DFT results

## orthorhombic Ba3CS [Pnma]
r²SCAN results
volume: 32.3 Å³ per atom

## monoclinic TiCuSbS4 [P21/m]
r2SCAN+rVV10 results
volume: 20.6 Å³ per atom

## tetragonal Y2Eu2Se5 [I4/mmm]
r²SCAN results
volume: 27.5 Å³ per atom

## monoclinic Zr2SiN4 [P21/c]
r²SCAN results
volume: 11.1 Å³ per atom

## Ni2TeS2 [P-1]
r2SCAN+rVV10 results
volume: 17.9 Å³ per atom

## monoclinic MoSnO5 [C2/m]
r2SCAN+rVV10 results
volume: 12.8 Å³ per atom

## monoclinic FeSrC [P21/c]
r²SCAN results
volume: 17.1 Å³ per atom

## monoclinic GaAuSe2 [C2]
r²SCAN results
volume: 24.2 Å³ per atom

## TcAu2Tl5 [P321]
r²SCAN results
volume: 26.1 Å³ per atom

## cubic ordered Mg0.25Zn0.75O [Pm-3m]
r²SCAN results
volume: 9.6 Å³ per atom

## hexagonal CoMn3Sc2 [P63/mmc]
GGA-PBEsol results
volume: 13.2 Å³ per atom

## orthorhombic Rh2Nb2B3 [Pca21]
r²SCAN results
volume: 11.4 Å³ per atom

## monoclinic SnNi2O5 [P2/m]
r2SCAN+U+rVV10 results
volume: 11.2 Å³ per atom

## orthorhombic SnZn3O5 [Pbcm]
r2SCAN+rVV10 results
volume: 11.9 Å³ per atom

## orthorhombic Sn2Pd6Ge [Pnma]
r²SCAN results
volume: 16.3 Å³ per atom

## rhombohedral PaAg4Sb3O12 [R3m]
r²SCAN results
volume: 14.6 Å³ per atom

## orthorhombic Al2LaPBr6 [Ccce]
r2SCAN+rVV10 results
volume: 33.8 Å³ per atom

## rhombohedral TaMg4N4 [R-3m]
r²SCAN results
volume: 13.2 Å³ per atom

## tetragonal AuV2Ge [I-4m2]
r²SCAN results
volume: 15.4 Å³ per atom

## orthorhombic SnCuP [Pnma]
HSE06+D3 results
volume: 18.4 Å³ per atom

## tetragonal Co3Ge [P4/mmm]
r²SCAN results
volume: 11.5 Å³ per atom

## triclinic NaAl(CO3)2·10H2O [P-1]
r2SCAN+rVV10 results
volume: 7.8 Å³ per atom

## hexagonal Sc4Te5 [P63/mmc], ISPIN = 1
r2SCAN+rVV10 results
volume: 28.0 Å³ per atom

## trigonal AlNi2 [P-3m1]
r²SCAN results
volume: 11.2 Å³ per atom